First-principles data

monoclinic NiC₄N₂H₈O₄ (C2/m) by r2SCAN+rVV10 => total magnetic moment per atom 0.11 μ_B/atom
tetragonal MnCo₅ (101) surface (P4/mmm), 7.1 Å film by DFT (LDA) (remark: doubtful) => total magnetic moment per atom 1.23 μ_B/atom
monoclinic NaRuPb₂O₆ (001) surface (P2₁/c), 16.1 Å film by DFT (LDA) => total magnetic moment per atom 0.10 μ_B/atom
rhombohedral Mn₃Fe₂Co₂ (112̄0) surface (R3̄m), 6.1 Å film by DFT-PBEsol (remark: doubtful) => total magnetic moment per atom 0.38 μ_B/atom